| Crystal | Symmetry | System | Functional | Remark | Quadrupolar coupling constant of ⁹¹Zr [MHz] | Nuclear quadrupole coupling asymmetry η |
|---|---|---|---|---|---|---|
| monoclinic ZrO2 | P21/c | Sc on Zr's site next to interstitial H, charge -1, spin 1/2, about C1 symmetry, nucleus: Zr with 7 O at 2.09 to 2.26 Å, 3.35 Å from the atom with the most spin | hybrid DFT (HSE06) | not checked against measurements; this charge is never the stable one | -18.7 | 0.18 |